compound & symmetry & theory & BSE refractive index at 589 nm & expt. \\
\hline
wurtzite aluminum arsenide & P63mc & G0W0+BSE & 3.228 & AlAs (zincblende, F-43m): refractive index 3.178 (298 K, at band-gap photon energy) \\